Simulation summary

Crystal, Space group, System, measured, Functional, Result
BeSi4C4, "R3m, No. 160", -, -, r2SCAN, computed band gap 0.98 eV
CoAlB2O6, "R-3, No. 148", temperature: 300, -, HSE06, lattice thermal conductivity along c at 300 K by the Boltzmann equation in HSE06 39.67 W/(m K)
CuBO2, I-4m2, "temperature: 300, grain: 20, mass of: B, mass: 27.0", -, "Boltzmann equation in r²SCAN+U, with B's mass set to 27", "share of the lattice thermal conductivity that is tunnelling between modes at 300 K by the Boltzmann equation in r2SCAN+U, with one element's mass changed 0.35 %; share of the heat-carrying phonons' scattering that is by four-phonon collisions at 300 K by the Boltzmann equation in r2SCAN+U, with one element's mass changed 13.8 %; free path beyond which half of the heat is carried at 300 K by the Boltzmann equation in r2SCAN+U, with one element's mass changed 51.8 nm; lattice thermal conductivity along a at 300 K by the Boltzmann equation in r2SCAN+U, with one element's mass changed 94.09 W/(m K); lattice thermal conductivity along b at 300 K by the Boltzmann equation in r2SCAN+U, with one element's mass changed 94.09 W/(m K); lattice thermal conductivity along c at 300 K by the Boltzmann equation in r2SCAN+U, with one element's mass changed 53.20 W/(m K)"
NiAs-type vanadium monotelluride, -, -, -, r²SCANh, computed least direct gap 1.42 eV; density 6.34 g/cm³; energy above competing phases -143 meV/atom
AuCuAgY3Te6, "P3m1, No. 156", -, -, HSE06, computed band gap 0.93 eV
β-germanium telluride, -, -, "density = 6.16 g/cm³ (cubic, 298 K); GeTe (R3m): cohesive energy = 3.05 eV per atom (heats of formation)", r2SCAN, density 6.23 g/cm³; energy above competing phases 70 meV/atom; cohesive energy 3.07 eV/atom
Rb4O, "I4/mmm, No. 139", (116) surface plane, -, r²SCAN+rVV10, surface energy 0.17 J/m²
Ga2MgAs2Se4, "R-3m, No. 166", -, -, r²SCAN with spin-orbit coupling, inversion energy by r2SCAN (negative if inverted) 0.27 eV
Ti7B10N2, "P-6m2, No. 187", -, -, r2SCAN, net moment 0.00 μB per atom
NbNaO2, "P63/mmc, No. 194", -, -, r²SCAN+rVV10, computed band gap 1.74 eV
Zn4Ga2As3I5, Pmm2, -, -, r2SCAN, "electron mass in the lightest direction 0.09 mₑ; electron mass in the heaviest direction 0.28 mₑ; electrons' distance to the next band at their edge 0.88 eV; electrons' least distance to the next band, among the states near their edge 0.77 eV; distance from the electrons' edge to the other spin's 0.00 eV; hole mass in the lightest direction 0.10 mₑ"
Zn4Cu4Ni, "I4/mmm, No. 139", -, -, r2SCAN, net moment 0.00 μB per atom